First-principles data

1. Zr<sub>2</sub>WGe<sub>2</sub> (P4/mbm, tetragonal): PET-MAD-S 1.6 (machine-learned potential) bulk modulus 142 GPa